Formula & Space group & Method & Result \\
\hline
FeCo2Pd2Pt & Amm2 & r2SCAN meta-GGA & bulk modulus K 193 GPa \\
Ac2MoO6 & I4_1/acd & HSE06 hybrid DFT & K_HSE06 91 GPa; shear modulus (HSE06) 43 GPa; Young's modulus calculated with HSE06 112 GPa \\